Simulation summary

MgZnSnO4 in Imma was studied in MACE-MPA-0+D3(BJ) (machine-learned potential), where its shear modulus (VRH average) equals 65.30 GPa, its E_Hill equals 170.2 GPa, its isotropic Poisson ratio (VRH) equals 0.303, its aggregate compressional wave velocity VP equals 6.467 km/s, its isotropic aggregate VS equals 3.438 km/s and its Debye temperature derived from elastic moduli equals 503.9 K. Within MACE-MPA-0 (machine-learned potential), Ge4TeSe7 in P3m1 is found to have a shear modulus (VRH average) of 8.47 GPa, an E_Hill of 22.65 GPa, a highest Γ-point phonon frequency of the simulation cell of 215.4 cm^-1, an isotropic Poisson ratio (VRH) of 0.337, an aggregate compressional wave velocity VP of 2.526 km/s and an isotropic aggregate VS of 1.252 km/s. Sr2AuSb in P4/mmm was studied in PET-OMat-S (machine-learned potential), where its shear modulus (VRH average) equals 20.03 GPa, its E_Hill equals 50.61 GPa, its energy per atom referenced to the Fm-3m structure equals 73.04 meV atom⁻¹, its isotropic Poisson ratio (VRH) equals 0.264, its aggregate compressional wave velocity VP equals 3.079 km/s and its isotropic aggregate VS equals 1.745 km/s. Within EAM (force field), Ag2AuCu in P4/mmm is found to have a shear modulus (VRH average) of 37.95 GPa, an E_Hill of 103.9 GPa, a C11 of 195.8 GPa, a C12 of 87.45 GPa, a C13 of 119.2 GPa and a C33 of 151.6 GPa. MgAl2Se4 in P-42m was studied in rev-vdW-DF2, where its shear modulus (VRH average) equals 20.39 GPa, its E_Hill equals 52.61 GPa, its C11 equals 62.18 GPa, its C12 equals 45.20 GPa and its C13 equals 28.20 GPa. Within PET-OMAD-S (machine-learned potential), MgCdTe2 in I-42d is found to have a shear modulus (VRH average) of 10.98 GPa, an E_Hill of 30.02 GPa, a C11 of 45.94 GPa, a C12 of 33.28 GPa, a C13 of 33.54 GPa and a C33 of 46.61 GPa. Within PET-OMat-S (machine-learned potential), AgIr2CuAl4 in P4mm is found to have a shear modulus (VRH average) of 43.35 GPa, an E_Hill of 117.5 GPa, a C11 of 249.4 GPa, a C12 of 90.26 GPa, a C13 of 116.6 GPa and a C33 of 133.2 GPa. ZnCd2SeTe2 in P3m1 was studied in GGA-PBEsol, where its shear modulus (VRH average) equals 15.16 GPa, its E_Hill equals 40.92 GPa, its C11 equals 65.29 GPa, its C12 equals 33.83 GPa, its C13 equals 32.44 GPa and its C33 equals 81.46 GPa. Within PET-OMat-S (machine-learned potential), La3Y3MgIn2Al3 in Imm2 is found to have a shear modulus (VRH average) of 27.12 GPa, an E_Hill of 69.14 GPa, a highest Γ-point phonon frequency of the simulation cell of 218.6 cm^-1, a mixing energy relative to LaYInAl and LaYMgAl in the F-43m structure of -3.529 meV atom⁻¹, an isotropic Poisson ratio (VRH) of 0.275 and an aggregate compressional wave velocity VP of 4.101 km/s. Ir2NiCuAl4 in Cmmm was studied in MACE-MPA-0 (machine-learned potential), where its shear modulus (VRH average) equals 79.07 GPa, its E_Hill equals 208.7 GPa, its isotropic Poisson ratio (VRH) equals 0.320, its aggregate compressional wave velocity VP equals 5.542 km/s, its isotropic aggregate VS equals 2.853 km/s and its Debye temperature derived from elastic moduli equals 403.2 K. Within PET-MAD-S 1.6 (machine-learned potential), La3ZnSn2 in P4/mmm is found to have a shear modulus (VRH average) of 14.40 GPa, an E_Hill of 39.21 GPa, a C11 of 52.67 GPa, a C12 of 36.49 GPa, a C13 of 49.66 GPa and a C33 of 80.57 GPa. K2Cd2SnTe4 in C2/m was studied in GGA-PBEsol, where its shear modulus (VRH average) equals 11.06 GPa, its E_Hill equals 28.25 GPa, its isotropic Poisson ratio (VRH) equals 0.277, its aggregate compressional wave velocity VP equals 2.654 km/s and its isotropic aggregate VS equals 1.473 km/s. Within PET-OMat-S (machine-learned potential), Sc4SiSeS2 in P2/m is found to have a shear modulus (VRH average) of 51.21 GPa, an E_Hill of 127.7 GPa, an isotropic Poisson ratio (VRH) of 0.247, an aggregate compressional wave velocity VP of 6.337 km/s, an isotropic aggregate VS of 3.673 km/s and a Debye temperature derived from elastic moduli of 453.3 K. YLuF2Cl4 in C2 was studied in PET-MAD-S 1.6 (machine-learned potential), where its shear modulus (VRH average) equals 25.26 GPa, its E_Hill equals 67.38 GPa, its highest Γ-point phonon frequency of the simulation cell equals 483.8 cm^-1, its mixing energy relative to LuFCl2 and YFCl2 in the C2/c structure equals 0.455 meV atom⁻¹, its isotropic Poisson ratio (VRH) equals 0.334 and its aggregate compressional wave velocity VP equals 4.696 km/s. Ba2SnOS3 in Immm was studied in GGA-PBEsol, where its shear modulus (VRH average) equals 30.25 GPa, its E_Hill equals 78.40 GPa, its isotropic Poisson ratio (VRH) equals 0.296, its aggregate compressional wave velocity VP equals 4.537 km/s and its isotropic aggregate VS equals 2.443 km/s. LiTiRhPb in F-43m was studied in GGA-PBEsol, where its shear modulus (VRH average) equals 48.22 GPa, its E_Hill equals 128.6 GPa, its C11 equals 169.9 GPa, its C12 equals 108.5 GPa and its C44 equals 65.26 GPa. SrAgO2 in P4/mmm was studied in MACE-MPA-0 (machine-learned potential), where its shear modulus (VRH average) equals 40.77 GPa, its E_Hill equals 104.9 GPa, its C11 equals 214.2 GPa, its C12 equals 78.99 GPa, its C13 equals 20.59 GPa and its C33 equals 120.7 GPa. MgCdGe2P4 in I-4 was studied in PET-OMat-S+D3(BJ) (machine-learned potential), where its shear modulus (VRH average) equals 34.19 GPa, its E_Hill equals 88.31 GPa, its C11 equals 106.5 GPa, its C12 equals 55.05 GPa, its C13 equals 56.26 GPa and its C33 equals 89.49 GPa. Ti3VC2As2 in P3m1 was studied in PET-OMAD-S (machine-learned potential), where its shear modulus (VRH average) equals 101.6 GPa, its E_Hill equals 255.3 GPa, its C11 equals 269.2 GPa, its C12 equals 112.0 GPa, its C13 equals 133.3 GPa and its C33 equals 279.4 GPa. La2AuCuGe2 in P-6m2 was studied in PET-OMat-S (machine-learned potential), where its shear modulus (VRH average) equals 37.38 GPa, its E_Hill equals 96.18 GPa, its C11 equals 150.2 GPa, its C12 equals 58.50 GPa, its C13 equals 51.92 GPa and its C33 equals 83.24 GPa. Within SevenNet-l3i5 (machine-learned potential), Hf2Pt2ZnHg in C2/m is found to have a shear modulus (VRH average) of 35.56 GPa, an E_Hill of 98.64 GPa, an isotropic Poisson ratio (VRH) of 0.387, an aggregate compressional wave velocity VP of 3.544 km/s, an isotropic aggregate VS of 1.521 km/s and a Debye temperature derived from elastic moduli of 194.4 K. Within r2SCAN meta-GGA, W in Pm-3n is found to have a shear modulus (VRH average) of 146.6 GPa, an E_Hill of 381.2 GPa, a C11 of 634.4 GPa, a C12 of 159.1 GPa, a C44 of 105.0 GPa and an isotropic Poisson ratio (VRH) of 0.300. When W (Im-3m) is measured, the Young's modulus is 411 GPa (isotropic) and the Poisson's ratio is 0.27 (polycrystal, 298 K, typical value, isotropic). When W (bcc, Im-3m) is measured, the shear modulus is 160.6 GPa. Within SevenNet-0+D3(BJ) (machine-learned potential), Bi2Sb2SeTe5 in C2/m is found to have a shear modulus (VRH average) of 11.53 GPa, an E_Hill of 31.52 GPa, a highest Γ-point phonon frequency of the simulation cell of 161.8 cm^-1, a mixing energy relative to Sb4SeTe5 and Bi4SeTe5 in the C2/m structure of 4.237 meV atom⁻¹ and an isotropic Poisson ratio (VRH) of 0.367. Within PET-OMAD-S (machine-learned potential), Cd2Zn3Te5 in R3m is found to have a shear modulus (VRH average) of 18.35 GPa, an E_Hill of 48.31 GPa, a C11 of 68.52 GPa, a C12 of 33.14 GPa, a C13 of 27.07 GPa and a C33 of 84.13 GPa. Within GGA-PBEsol, Na6H4IBr in C2/m is found to have a shear modulus (VRH average) of 10.46 GPa, an E_Hill of 26.61 GPa, an isotropic Poisson ratio (VRH) of 0.272, an aggregate compressional wave velocity VP of 3.678 km/s and an isotropic aggregate VS of 2.060 km/s. Within PET-OMAD-S (machine-learned potential), SrPd2SnP in I4mm is found to have a shear modulus (VRH average) of 32.20 GPa, an E_Hill of 85.72 GPa, a C11 of 135.7 GPa, a C12 of 41.14 GPa, a C13 of 72.43 GPa and a C33 of 119.9 GPa. MgNi2Zn3 in P6/mmm was studied in PET-OMat-S (machine-learned potential), where its shear modulus (VRH average) equals 43.69 GPa, its E_Hill equals 114.0 GPa, its C11 equals 138.8 GPa, its C12 equals 65.61 GPa, its C13 equals 70.03 GPa and its C33 equals 202.8 GPa. MgHgSi2Sb4 in I-4 was studied in PET-MAD-S 1.6 (machine-learned potential), where its shear modulus (VRH average) equals 21.71 GPa, its E_Hill equals 56.50 GPa, its C11 equals 69.96 GPa, its C12 equals 37.85 GPa, its C13 equals 38.11 GPa and its C33 equals 60.22 GPa. TiMoCo6 in P4/mmm was studied in PET-OMat-S (machine-learned potential), where its shear modulus (VRH average) equals 115.8 GPa, its E_Hill equals 292.0 GPa, its C11 equals 299.8 GPa, its C12 equals 161.6 GPa, its C13 equals 155.1 GPa and its C33 equals 293.2 GPa. YInS2 in P63/mmc was studied in MACE-MPA-0 (machine-learned potential), where its shear modulus (VRH average) equals 22.81 GPa, its E_Hill equals 55.51 GPa, its C11 equals 71.42 GPa, its C12 equals 18.74 GPa, its C13 equals 13.41 GPa and its C33 equals 61.63 GPa. Ge2SnTe3S in Cm was studied in PET-OMAD-S (machine-learned potential), where its shear modulus (VRH average) equals 14.21 GPa, its E_Hill equals 37.31 GPa, its highest Γ-point phonon frequency of the simulation cell equals 237.1 cm^-1, its mixing energy relative to Ge2SnTe4 and Ge2SnS4 in the C2/m structure equals 8.166 meV atom⁻¹, its isotropic Poisson ratio (VRH) equals 0.312 and its aggregate compressional wave velocity VP equals 2.986 km/s. Within PET-OMat-S (machine-learned potential), Ti3MoRu2 in Cmmm is found to have a shear modulus (VRH average) of 68.39 GPa, an E_Hill of 183.6 GPa, an isotropic Poisson ratio (VRH) of 0.342, an aggregate compressional wave velocity VP of 5.912 km/s, an isotropic aggregate VS of 2.897 km/s and a Debye temperature derived from elastic moduli of 392.8 K.